Computed values

| crystal | space group | case | theory | remark | ΔE_f [eV] |
|---|---|---|---|---|---|
| Ga₃AlP₃Sb | Pmm2 | P_Sb[0], 32 atoms per supercell, pure elements as reference | DFT-LDA | doubtful: it includes the strain energy of another functional's geometry | -0.57 |
| Cs2Hg3Se4 | C2/m | neutral Cs interstitial, 36-atom cell, from the pure elements | DFT (PBEsol) | - | 0.11 |
| HfTi2GeO8 | Pm | neutral H interstitial, 24-atom cell, from the pure elements | DFT-LDA | doubtful: it includes the strain energy of another functional's geometry | 0.62 |
| LaMn₄Se₈ | R-3m | V_Se[0] (site 2 of 2), 26 atoms per supercell, pure elements as reference | SOGGA | doubtful: it includes the strain energy of another functional's geometry | 1.54 |
| TiCo₈ | I4/mmm | V_Co[0] (next to 11 Co and 1 Ti), 27-atom supercell, Ti-rich conditions | r2SCAN meta-GGA | doubtful | 1.61 |
| Ru₆IrAg | P4/mmm | Oᵢ[0], 32 atoms per supercell, pure elements as reference | vdW-DF-cx | doubtful: it includes the strain energy of another functional's geometry | -0.39 |
| La₂Ni₄AgP₃ | P-4m2 | Ag_Ni[0] (site 1 of 3), 30 atoms per supercell, pure elements as reference | HSE06 hybrid DFT | doubtful: it includes the strain energy of another functional's geometry | 1.13 |
| Hf2FeCu | Fm-3m | neutral Cu vacancy, 32-atom cell, from the pure elements | r2SCAN meta-GGA | - | 1.33 |
| In₄Al₂P₃As₃ | R3 | V_As[0] (site 1 of 3), 24 atoms per supercell, pure elements as reference | PET-MAD-S 1.6 (machine-learned potential) | - | 1.90 |
| NbWGe2Si2 | P4mm | neutral Ge vacancy (next to 4 Ge, 1 Nb, 1 Si and 4 W), 24-atom cell, from the pure elements | HSE06 hybrid DFT | doubtful: it includes the strain energy of another functional's geometry | 2.66 |
| YPd₄Sb₂ | P4₂/mnm | V_Sb[0], 28 atoms per supercell, pure elements as reference | PET-OMAD-S (machine-learned potential) | - | 1.86 |
| RbScS₂O₈ | P-3 | Hᵢ[0], 36 atoms per supercell, pure elements as reference | DFT-LDA | doubtful: it includes the strain energy of another functional's geometry | 2.25 |
| BaO₂ | Cmce | V_O[0] (site 2 of 2), 24-atom supercell, O-rich conditions | SevenNet-0 (machine-learned potential) | - | 0.97 |
| Li₂BiSbTe₄ | P2/m | Sb_Bi[0], 32 atoms per supercell, pure elements as reference | optB88-vdW | doubtful: it includes the strain energy of another functional's geometry | 0.33 |
| MgZrPd | P31m | neutral B interstitial, 27-atom cell, from the pure elements | DFT (PBEsol) | - | -0.07 |
| TiW₆ | R-3m | V_Ti[0], 28-atom supercell, Ti-rich conditions | DFT (PBEsol) | - | 4.56 |
| YAgSnTe3 | P21/m | neutral Te vacancy (next to 2 Sn and 3 Y), 24-atom cell, from the pure elements | HSE06 hybrid DFT | doubtful: it includes the strain energy of another functional's geometry | 3.03 |
| Sc₃InAl₂N₆ | Pmmm | Sc_In[0], 48 atoms per supercell, pure elements as reference | r2SCAN meta-GGA | - | -4.80 |
| Sr₂Au₃Al₄Sb | P-4m2 | Hᵢ[0], 30 atoms per supercell, pure elements as reference | PET-OMAD-S (machine-learned potential) | - | 0.02 |
| Au₅Cu₇ | C2/m | V_Cu[0] (site 3 of 4), 36-atom supercell, Cu-rich conditions | HSE06 hybrid DFT | doubtful: it includes the strain energy of another functional's geometry | 0.90 |
| Pd6Ge2S | P31m | neutral Pd vacancy (4-fold site), 27-atom cell, from the pure elements | r2SCAN meta-GGA | - | 0.70 |
| spinel MgIn₂Se₄ | - | Mgᵢ[0], 28 atoms per supercell, pure elements as reference | HSE06 hybrid DFT | doubtful: it includes the strain energy of another functional's geometry | 0.29 |
| Sn₃GeSi₈ | P3m1 | V_Si[0] (site 3 of 8), 48 atoms per supercell, pure elements as reference | DFT (PBEsol) | doubtful | 0.88 |
| ordered PbS₀.₇₅Se₀.₂₅ | Pmmm | S_Se[0], 32 atoms per supercell, pure elements as reference | r2SCAN+rVV10 | - | -0.15 |
| Pt3NiAl5 | P3m1 | neutral Ni interstitial, 36-atom cell, from the pure elements | r2SCAN meta-GGA | - | -1.09 |
| HfZrCS | R3m | Zr_Hf[0], 28 atoms per supercell, pure elements as reference | PET-MAD-S 1.6 (machine-learned potential) | - | -0.06 |
| CaYZn₁₀ | Pmmm | Caᵢ[0], 24 atoms per supercell, pure elements as reference | r2SCAN meta-GGA | - | 2.75 |
| LiAgBi₂Se₄ | P2/m | Ag_Li[0], 32 atoms per supercell, pure elements as reference | MACE-MPA-0+D3(BJ) (machine-learned potential) | - | 1.82 |
| CsTe₂O₆ | Fd-3m | Xeᵢ[0], 36 atoms per supercell, pure elements as reference | r2SCAN meta-GGA | doubtful: the cells may differ in a second way, such as a distortion that only some of them made, so their differences needn't come from the stated change | 4.37 |
| Mg₂Cd₂S₃Te | Cmmm | Cd_Mg[0], 32 atoms per supercell, pure elements as reference | DFT (PBEsol) | - | 1.62 |
| Ca₂Ir₄ZnGe₃ | P-4m2 | V_Ca[0], 30 atoms per supercell, pure elements as reference | BEEF-vdW | doubtful: it includes the strain energy of another functional's geometry | 3.22 |
| Na₄MgSi₂Se₆ | C2 | Se_Na[0] (site 1 of 4), 26 atoms per supercell, pure elements as reference | DFT (PBEsol) | - | 3.39 |